Calculated properties

r²SCAN+rVV10 predicts that OsS₂Br₆ [C2/c] has a crystallographic density Dx of 4.60 g cm⁻³, an energy relative to competing phases of 56 meV per atom and a cohesive energy of the solid of 2.75 eV per atom.
r²SCAN gives ZrPtAl [P-62m] a ΔHf of -1.1 eV per atom.
a learned potential, which relaxed it where DFT didn't gives TmMg5Tl2In [Amm2] a volume after relaxation with a machine-learning potential only of 23.34 Å3/atom, an energy of formation from structural optimisation using only a machine-learning force field of -0.186 eV per atom and an energy above hull after MLIP-only relaxation of 39 meV per atom.
DD-r²SCANH with spin-orbit coupling predicts that Rb₂KSc(BO₃)₂ [P3̄m1] has an Eg^dir − Eg (DD-r2SCANH) of 0.00 eV.
r²SCAN predicts that Na₂MgMnSe₄ [P2₁/m] (remark: the magnetic order is undecided) has a net spin moment of 0.4 μ_B/atom.
HSE gives barium thorate [Imma] a calculated energy gap of 5.1 eV.
GGA-PBE gives Y₄In₃Sn [Im3̄m] a net spin moment of 0.0 μ_B/atom.
r²SCAN+U+rVV10 predicts that Co₂IBr₂Cl [P222₁] has a maximum local magnetic moment of 2.56 μB, a spontaneous magnetization of 0.00 T and an energetic preference for ferromagnetism over the lowest-lying alternative ordering of -25 meV per magnetic atom.
r²SCAN+U predicts that hexagonal cerium orthophosphate has a crystallographic density Dx of 4.08 g cm⁻³ and an energy relative to competing phases of 30 meV per atom. In the lab, it shows a density of 4.19 g/cm³ (hexagonal).
r²SCAN+rVV10 gives KTe4 [R-3] a crystallographic density Dx of 4.62 g cm⁻³, an energy relative to competing phases of 117 meV per atom and a cohesive energy of the solid of 2.50 eV per atom.
r²SCAN gives Sc6UO12 [R-3] a net spin moment of 0.0 μ_B/atom.
GGA-PBE gives LuFe₄Al₈ [I4/mmm] a net spin moment of 0.0 μ_B/atom.
r²SCAN predicts that Ta₃Ir₄Pd [P4/mmm] has a crystallographic density Dx of 19.12 g cm⁻³, an energy relative to competing phases of 61 meV per atom, a cohesive energy of the solid of 7.65 eV per atom and a Fermi-level density of states of 0.54 per eV per atom.
r²SCAN+rVV10 gives AgBiTeBr₂ [Cmcm] a V/N of 29 Å3/atom.
r²SCAN gives Li₂FeGaO₄ [Pmn2₁] a ΔHf of -2.0 eV per atom.
r²SCAN gives NaBrF4 [I4/mcm] a net spin moment of 0.0 μ_B/atom.